Computed values

We ran DFT (r2SCAN) on AlZn2Fe6 in C2/m and found that its Drude plasma energy ħΩ_p is 5.31 eV, its rms band velocity at the Fermi level is 5.04 ×10⁵ m/s, its λ × ρ0 is 11.6 ×10⁻¹⁶ Ω m², its minimum plasma frequency is 4.65 eV, its largest principal plasma frequency is 5.79 eV and its product of bulk resistivity and mean free path (ρ0λ) along the optimal axis is 10.7 ×10⁻¹⁶ Ω m².

When SnV2C in R-3m is calculated with DFT (r2SCAN), the Drude plasma energy ħΩ_p is 3.99 eV, the rms band velocity at the Fermi level is 3.74 ×10⁵ m/s, the λ × ρ0 is 12.7 ×10⁻¹⁶ Ω m², the minimum plasma frequency is 2.05 eV, the largest principal plasma frequency is 4.67 eV and the product of bulk resistivity and mean free path (ρ0λ) along the optimal axis is 9.37 ×10⁻¹⁶ Ω m².

When MgSc2C in P6_3/mmc is calculated with DFT (r2SCAN), the Drude plasma energy ħΩ_p is 1.86 eV, the rms band velocity at the Fermi level is 2.68 ×10⁵ m/s, the λ × ρ0 is 40.6 ×10⁻¹⁶ Ω m², the minimum plasma frequency is 1.24 eV, the largest principal plasma frequency is 2.11 eV and the product of bulk resistivity and mean free path (ρ0λ) along the optimal axis is 32.9 ×10⁻¹⁶ Ω m².

When InMgLaSr in P4mm is calculated with DFT (r2SCAN), the Drude plasma energy ħΩ_p is 2.74 eV, the rms band velocity at the Fermi level is 3.84 ×10⁵ m/s, the λ × ρ0 is 27.3 ×10⁻¹⁶ Ω m², the minimum plasma frequency is 2.43 eV, the largest principal plasma frequency is 2.88 eV and the product of bulk resistivity and mean free path (ρ0λ) along the optimal axis is 25.1 ×10⁻¹⁶ Ω m².

When Sr2Ag3Au in Cm is calculated with DFT (r2SCAN), the Drude plasma energy ħΩ_p is 4.39 eV, the rms band velocity at the Fermi level is 7.55 ×10⁵ m/s, the λ × ρ0 is 20.0 ×10⁻¹⁶ Ω m², the minimum plasma frequency is 3.91 eV, the largest principal plasma frequency is 4.87 eV and the product of bulk resistivity and mean free path (ρ0λ) along the optimal axis is 16.4 ×10⁻¹⁶ Ω m².

When InZr4C2P in P-6m2 is calculated with DFT (r2SCAN), the Drude plasma energy ħΩ_p is 3.76 eV, the rms band velocity at the Fermi level is 4.91 ×10⁵ m/s, the λ × ρ0 is 17.9 ×10⁻¹⁶ Ω m², the minimum plasma frequency is 1.45 eV, the largest principal plasma frequency is 4.49 eV and the product of bulk resistivity and mean free path (ρ0λ) along the optimal axis is 12.7 ×10⁻¹⁶ Ω m².

We ran DFT (r2SCAN) on CuCo2V in Fm-3m and found that its Drude plasma energy ħΩ_p is 3.41 eV, its rms band velocity at the Fermi level is 2.92 ×10⁵ m/s and its λ × ρ0 is 14.1 ×10⁻¹⁶ Ω m².

We ran DFT (r2SCAN) on PtPd6Ge2 in R-3m and found that its Drude plasma energy ħΩ_p is 3.68 eV, its rms band velocity at the Fermi level is 4.45 ×10⁵ m/s, its λ × ρ0 is 17.7 ×10⁻¹⁶ Ω m², its minimum plasma frequency is 2.76 eV, its largest principal plasma frequency is 4.06 eV and its product of bulk resistivity and mean free path (ρ0λ) along the optimal axis is 15.1 ×10⁻¹⁶ Ω m².

When VRhPt14 in P4/mmm is calculated with DFT (r2SCAN), the Drude plasma energy ħΩ_p is 5.39 eV, the rms band velocity at the Fermi level is 3.54 ×10⁵ m/s, the λ × ρ0 is 6.74 ×10⁻¹⁶ Ω m², the minimum plasma frequency is 4.73 eV, the largest principal plasma frequency is 5.69 eV and the product of bulk resistivity and mean free path (ρ0λ) along the optimal axis is 6.16 ×10⁻¹⁶ Ω m².

We ran DFT (r2SCAN) on SnY3S2 in P-3m1 and found that its Drude plasma energy ħΩ_p is 3.85 eV, its rms band velocity at the Fermi level is 4.76 ×10⁵ m/s, its λ × ρ0 is 17.3 ×10⁻¹⁶ Ω m², its minimum plasma frequency is 2.05 eV, its largest principal plasma frequency is 4.48 eV and its product of bulk resistivity and mean free path (ρ0λ) along the optimal axis is 12.9 ×10⁻¹⁶ Ω m².

We ran DFT (r2SCAN) on Zn17MnSc in R3m and found that its Drude plasma energy ħΩ_p is 4.01 eV, its rms band velocity at the Fermi level is 6.09 ×10⁵ m/s, its λ × ρ0 is 20.1 ×10⁻¹⁶ Ω m², its minimum plasma frequency is 3.83 eV, its largest principal plasma frequency is 4.35 eV and its product of bulk resistivity and mean free path (ρ0λ) along the optimal axis is 17.7 ×10⁻¹⁶ Ω m².

We ran DFT (r2SCAN) on Rh3AuGe4 in Pm and found that its Drude plasma energy ħΩ_p is 3.58 eV, its rms band velocity at the Fermi level is 6.42 ×10⁵ m/s, its λ × ρ0 is 26.6 ×10⁻¹⁶ Ω m², its minimum plasma frequency is 2.60 eV, its largest principal plasma frequency is 4.96 eV and its product of bulk resistivity and mean free path (ρ0λ) along the optimal axis is 14.4 ×10⁻¹⁶ Ω m².

We ran DFT (r2SCAN) on Ga4Pt2Sc3 in C2/m and found that its Drude plasma energy ħΩ_p is 3.25 eV, its rms band velocity at the Fermi level is 4.96 ×10⁵ m/s, its λ × ρ0 is 24.2 ×10⁻¹⁶ Ω m², its minimum plasma frequency is 2.87 eV, its largest principal plasma frequency is 3.52 eV and its product of bulk resistivity and mean free path (ρ0λ) along the optimal axis is 20.4 ×10⁻¹⁶ Ω m².

When ZnAu6Cr in P4/mmm is calculated with DFT (r2SCAN), the Drude plasma energy ħΩ_p is 5.45 eV, the rms band velocity at the Fermi level is 7.71 ×10⁵ m/s, the λ × ρ0 is 13.5 ×10⁻¹⁶ Ω m², the minimum plasma frequency is 5.20 eV, the largest principal plasma frequency is 5.57 eV and the product of bulk resistivity and mean free path (ρ0λ) along the optimal axis is 13.2 ×10⁻¹⁶ Ω m².

We ran DFT (r2SCAN) on Ni4V4NbP4 in I4/m and found that its Drude plasma energy ħΩ_p is 1.94 eV, its rms band velocity at the Fermi level is 1.79 ×10⁵ m/s, its λ × ρ0 is 24.5 ×10⁻¹⁶ Ω m², its minimum plasma frequency is 1.92 eV, its largest principal plasma frequency is 1.98 eV and its product of bulk resistivity and mean free path (ρ0λ) along the optimal axis is 23.2 ×10⁻¹⁶ Ω m².

When Mg3Cu4Zn2 in C2/m is calculated with DFT (r2SCAN), the Drude plasma energy ħΩ_p is 6.73 eV, the rms band velocity at the Fermi level is 8.27 ×10⁵ m/s, the λ × ρ0 is 9.82 ×10⁻¹⁶ Ω m², the minimum plasma frequency is 6.31 eV, the largest principal plasma frequency is 7.34 eV and the product of bulk resistivity and mean free path (ρ0λ) along the optimal axis is 8.46 ×10⁻¹⁶ Ω m².

We ran DFT (r2SCAN) on C15b Laves phase SnCu4Mg and found that its Drude plasma energy ħΩ_p is 4.27 eV, its rms band velocity at the Fermi level is 8.34 ×10⁵ m/s and its λ × ρ0 is 23.3 ×10⁻¹⁶ Ω m².

When YCrB4-type AlTmB4 is calculated with DFT (r2SCAN), the Drude plasma energy ħΩ_p is 4.08 eV, the rms band velocity at the Fermi level is 7.46 ×10⁵ m/s, the λ × ρ0 is 23.7 ×10⁻¹⁶ Ω m², the minimum plasma frequency is 3.22 eV, the largest principal plasma frequency is 5.38 eV and the product of bulk resistivity and mean free path (ρ0λ) along the optimal axis is 14.7 ×10⁻¹⁶ Ω m².

When VPdAsO in P4/nmm is calculated with DFT (r2SCAN), the Drude plasma energy ħΩ_p is 2.75 eV, the rms band velocity at the Fermi level is 2.57 ×10⁵ m/s, the λ × ρ0 is 17.6 ×10⁻¹⁶ Ω m², the minimum plasma frequency is 1.35 eV, the largest principal plasma frequency is 3.23 eV and the product of bulk resistivity and mean free path (ρ0λ) along the optimal axis is 12.9 ×10⁻¹⁶ Ω m².

We ran DFT (r2SCAN) on Zr2Cu2In in Cmmm and found that its Drude plasma energy ħΩ_p is 3.13 eV, its rms band velocity at the Fermi level is 3.59 ×10⁵ m/s, its λ × ρ0 is 19.6 ×10⁻¹⁶ Ω m², its minimum plasma frequency is 2.20 eV, its largest principal plasma frequency is 3.90 eV and its product of bulk resistivity and mean free path (ρ0λ) along the optimal axis is 12.3 ×10⁻¹⁶ Ω m².

We ran DFT (r2SCAN) on VTa6Ti2 in C2/m and found that its Drude plasma energy ħΩ_p is 3.40 eV, its rms band velocity at the Fermi level is 2.37 ×10⁵ m/s, its λ × ρ0 is 11.3 ×10⁻¹⁶ Ω m², its minimum plasma frequency is 3.11 eV, its largest principal plasma frequency is 3.78 eV and its product of bulk resistivity and mean free path (ρ0λ) along the optimal axis is 9.84 ×10⁻¹⁶ Ω m².

When Sr2Ge3 in Cmcm is calculated with DFT (r2SCAN), the Drude plasma energy ħΩ_p is 3.29 eV, the rms band velocity at the Fermi level is 5.04 ×10⁵ m/s, the λ × ρ0 is 25.3 ×10⁻¹⁶ Ω m², the minimum plasma frequency is 1.95 eV, the largest principal plasma frequency is 4.44 eV and the product of bulk resistivity and mean free path (ρ0λ) along the optimal axis is 14.6 ×10⁻¹⁶ Ω m².

When Pd2IrLa4 in C2/m is calculated with DFT (r2SCAN), the Drude plasma energy ħΩ_p is 3.01 eV, the rms band velocity at the Fermi level is 3.65 ×10⁵ m/s, the λ × ρ0 is 21.1 ×10⁻¹⁶ Ω m², the minimum plasma frequency is 2.53 eV, the largest principal plasma frequency is 3.56 eV and the product of bulk resistivity and mean free path (ρ0λ) along the optimal axis is 15.7 ×10⁻¹⁶ Ω m².

We ran DFT (r2SCAN) on Ni2YB in P6_222 and found that its Drude plasma energy ħΩ_p is 1.89 eV, its rms band velocity at the Fermi level is 2.54 ×10⁵ m/s, its λ × ρ0 is 37.8 ×10⁻¹⁶ Ω m², its minimum plasma frequency is 1.68 eV, its largest principal plasma frequency is 2.25 eV and its product of bulk resistivity and mean free path (ρ0λ) along the optimal axis is 27.6 ×10⁻¹⁶ Ω m².